First-principles data

| formula | symmetry | theory | Hill-averaged shear modulus G_H [GPa] | Young's modulus E in the Hill approximation [GPa] | C11 [GPa] | C12 [GPa] | C13 [GPa] | C33 [GPa] |
|---|---|---|---|---|---|---|---|---|
| ZnB2C8N8 | P-3m1 | PET-MAD-S 1.6+D3(BJ) (machine-learned potential) | 10.70 | 27.38 | 46.40 | 20.40 | 8.54 | 28.18 |